{"compound": "ordered PtGe0.5Si0.5", "space_group": "Pmc21", "system": "+2% (001) biaxial strain", "method": "PBEsol", "DOS within ~0.2 eV of E_F [states/eV per atom]": 0.283}
{"compound": "Ta2WGe6", "space_group": "C222", "method": "LDA", "DOS within ~0.2 eV of E_F [states/eV per atom]": 0.312}
{"compound": "C1 Hf2 N1", "space_group": "R-3m", "system": "under biaxial strain of +3% in the (11-20) plane, other dimensions fixed", "method": "revTPSS", "DOS within ~0.2 eV of E_F [states/eV per atom]": 0.238, "mean carrier speed at the Fermi energy [10⁵ m/s]": 8.656}
{"compound": "Ag3 Au3 In2 Sn1", "space_group": "P3m1", "method": "LDA", "DOS within ~0.2 eV of E_F [states/eV per atom]": 0.359}
{"compound": "Co3 Mn2 Ni3", "space_group": "P-4m2", "system": "[001] axis strained by +2%, remaining dimensions unchanged", "method": "PBEsol", "DOS within ~0.2 eV of E_F [states/eV per atom]": 1.481, "spin polarization near the Fermi level [%]": 11.48, "largest atomic spin magnetic moment [μB]": 2.788}
{"compound": "Sr2NbWO6", "space_group": "P4/m", "system": "at 8 GPa", "method": "r2SCAN", "DOS within ~0.2 eV of E_F [states/eV per atom]": 0.234}
{"compound": "Be2 Ge1", "space_group": "Fm-3m", "system": "+0.75% (110) biaxial strain", "method": "PBE+D3(BJ)", "DOS within ~0.2 eV of E_F [states/eV per atom]": 0.082}
{"compound": "Ag1 Cu2 Ni1", "space_group": "R-3m", "method": "PBEsol", "DOS within ~0.2 eV of E_F [states/eV per atom]": 0.531, "mean carrier speed at the Fermi energy [10⁵ m/s]": 5.471, "spin polarization near the Fermi level [%]": -12.76, "largest atomic spin magnetic moment [μB]": 0.158, "Drude ħω_p (rms average over x, y and z) [eV]": 6.292, "intraband plasma frequency ω_p (E ∥ ab) [eV]": 6.415}
{"compound": "B3 Ru2", "space_group": "P63/mmc", "system": "under biaxial strain of +2% in the (10-10) plane, other dimensions fixed", "method": "LDA", "DOS within ~0.2 eV of E_F [states/eV per atom]": 0.221, "strain energy [meV/atom]": 18.48, "⟨σ_∥⟩ (tension positive) [GPa]": 15.77}
{"compound": "H1 Mn1 O2", "space_group": "Cmcm", "method": "LDA+U", "DOS within ~0.2 eV of E_F [states/eV per atom]": 0.246, "spin polarization near the Fermi level [%]": 100, "largest atomic spin magnetic moment [μB]": 3.921}
{"compound": "SnPb7", "space_group": "Pmm2", "system": "at 2 GPa", "method": "r2SCAN", "DOS within ~0.2 eV of E_F [states/eV per atom]": 0.189}
{"compound": "Fe1 Ir1 Pd2", "space_group": "Fm-3m", "method": "rSCAN", "DOS within ~0.2 eV of E_F [states/eV per atom]": 1.252, "mean carrier speed at the Fermi energy [10⁵ m/s]": 2.689, "spin polarization near the Fermi level [%]": -12.26, "largest atomic spin magnetic moment [μB]": 3.398}
{"compound": "Cr1 N2 Ti1", "space_group": "P3m1", "system": "+1.5% [0001] uniaxial strain", "method": "vdW-DF-cx", "DOS within ~0.2 eV of E_F [states/eV per atom]": 0.663, "mean carrier speed at the Fermi energy [10⁵ m/s]": 3.331, "spin polarization near the Fermi level [%]": -17.47, "largest atomic spin magnetic moment [μB]": 2.077}
{"compound": "Ni2 Si2 Y1", "space_group": "I4/mmm", "method": "BLYP", "DOS within ~0.2 eV of E_F [states/eV per atom]": 0.595}
{"compound": "ordered Si1.5Ge0.5C", "space_group": "Imm2", "system": "-4.5% (001) biaxial strain", "method": "r2SCAN", "DOS within ~0.2 eV of E_F [states/eV per atom]": 0.131}
{"compound": "Ge2 Mo1 Nb1 Si2", "space_group": "F222", "method": "PBEsol", "DOS within ~0.2 eV of E_F [states/eV per atom]": 0.456}
{"compound": "Pb1 V3", "space_group": "P63/mmc", "system": "under biaxial strain of +1% in the (0001) plane, other dimensions fixed", "method": "PBEsol", "DOS within ~0.2 eV of E_F [states/eV per atom]": 1.339, "strain energy [meV/atom]": 2.623, "⟨σ_∥⟩ (tension positive) [GPa]": 2.721}
{"compound": "TiNbN2", "space_group": "P4/mmm", "system": "-0.5% uniaxial strain along [110]", "method": "PBE", "DOS within ~0.2 eV of E_F [states/eV per atom]": 0.449, "mean carrier speed at the Fermi energy [10⁵ m/s]": 8.105, "strain energy [meV/atom]": 0.592, "tension-positive uniaxial stress [GPa]": -3.167}
{"compound": "Co1 Fe1 Pt1", "space_group": "P3m1", "method": "PW91", "DOS within ~0.2 eV of E_F [states/eV per atom]": 1.133, "mean carrier speed at the Fermi energy [10⁵ m/s]": 2.811, "spin polarization near the Fermi level [%]": -68.88, "largest atomic spin magnetic moment [μB]": 2.812}
{"compound": "CuBiTe2", "space_group": "R-3m", "system": "at 6 GPa", "method": "PBEsol", "DOS within ~0.2 eV of E_F [states/eV per atom]": 0.367, "mean carrier speed at the Fermi energy [10⁵ m/s]": 7.995}
{"compound": "ordered Ta0.5Nb0.5P", "space_group": "Pmm2", "system": "-1% (001) biaxial strain", "method": "PBE", "remark": "doubtful", "DOS within ~0.2 eV of E_F [states/eV per atom]": 0.107}
{"compound": "Hf3Nb2N5", "space_group": "R-3m", "system": "at 3 GPa", "method": "PBEsol", "DOS within ~0.2 eV of E_F [states/eV per atom]": 0.343}
{"compound": "Li2 Pt1", "space_group": "P63/mmc", "method": "WC", "DOS within ~0.2 eV of E_F [states/eV per atom]": 0.138}
{"compound": "Ti4GaAl3", "space_group": "Cmmm", "method": "PBEsol", "DOS within ~0.2 eV of E_F [states/eV per atom]": 0.858}
{"compound": "NbMoSSe3", "space_group": "P3m1", "system": "+2% uniaxial strain along [1-100]", "method": "r2SCAN+rVV10", "DOS within ~0.2 eV of E_F [states/eV per atom]": 0.444}
{"compound": "Mo3Cr3Si2", "space_group": "R32", "method": "LDA (VWN)", "DOS within ~0.2 eV of E_F [states/eV per atom]": 0.644}
{"compound": "Ag3 Au2 Cu1 Sn2", "space_group": "Pm", "method": "LDA", "DOS within ~0.2 eV of E_F [states/eV per atom]": 0.273}
{"compound": "C15 ZrNi2", "system": "P = 1.5 GPa", "method": "PBEsol", "DOS within ~0.2 eV of E_F [states/eV per atom]": 1.019}
{"compound": "Re1 S4 W1", "space_group": "P-6m2", "method": "PBE", "DOS within ~0.2 eV of E_F [states/eV per atom]": 0.506, "spin polarization near the Fermi level [%]": 25.93, "largest atomic spin magnetic moment [μB]": 0.484}
{"compound": "Mo4 Se3", "space_group": "R-3m", "method": "LDA", "DOS within ~0.2 eV of E_F [states/eV per atom]": 0.597}
{"compound": "B3 N4 Sb1", "space_group": "Pmm2", "method": "GFN1-xTB (tight binding)", "DOS within ~0.2 eV of E_F [states/eV per atom]": 0.317}
{"compound": "C1 Ge1 Mo1 Sn1", "space_group": "Pmm2", "method": "LAK", "DOS within ~0.2 eV of E_F [states/eV per atom]": 0.428, "mean carrier speed at the Fermi energy [10⁵ m/s]": 5.223}